Calculated properties

We ran HSE06 on Cs3Bi7Se12 in Cm and found that its theoretical least direct gap is 1.16 eV and its theoretical band gap with spin-orbit coupling is 0.58 eV.
When In2SbP in I-42d is calculated with HSE06+D3, the theoretical least direct gap is 0.99 eV, the theoretical band gap with spin-orbit coupling is 0.86 eV, the density is 5.53 g/cm³ and the energy above competing phases is 22 meV/atom.
When Ba3Te4O11 in P-1 is calculated with HSE06, the theoretical least direct gap is 4.48 eV.
We ran HSE06 on Na2ICl in R-3m and found that its theoretical least direct gap is 4.22 eV.
We ran HSE06 on CsGaP in Immm and found that its theoretical least direct gap is 1.17 eV and its theoretical band gap with spin-orbit coupling is 0.26 eV.
We ran HSE06 on GaGe2Sb in I-42d and found that its theoretical least direct gap is 0.41 eV.
When Na2SiTeO6 in R3 is calculated with HSE06, the theoretical least direct gap is 5.40 eV and the theoretical band gap with spin-orbit coupling is 5.26 eV.
When K3O(NO2) in I4cm is calculated with HSE06, the theoretical least direct gap is 1.39 eV.
We ran HSE06 on MgZnSnO4 in P4322 and found that its theoretical least direct gap is 4.18 eV and its theoretical band gap with spin-orbit coupling is 4.00 eV.
When CuHg2AlS4 in I-42m is calculated with HSE06, the theoretical least direct gap is 1.48 eV, the theoretical band gap with spin-orbit coupling is 1.46 eV, the density is 5.83 g/cm³ and the energy above competing phases is 19 meV/atom.
We ran HSE06 on Ag2BeGeSe4 in I-4 and found that its theoretical least direct gap is 1.73 eV.
We ran r2SCAN on NaYSe2 in Pmmn and found that its theoretical least direct gap is 2.34 eV.